First-principles data

β-Si3N4 (space group P63/m), vacancy of N, charge -2, spin 1/2, on the N site with 3 Si at a mean 1.74 Å, about Cs symmetry, nucleus: N with 3 Si at 1.70 to 1.83 Å, 1.83 Å from the atom with the most spin by PBEsol on HSE06 geometries → ¹⁴N isotropic hyperfine coupling constant 41.9 MHz, nitrogen-14 anisotropic hyperfine parameter (A∥ − a)/2 2.25 MHz, ¹⁴N nuclear quadrupole coupling constant -2.26 MHz, Voronoi spin population of the atom 0.062 electrons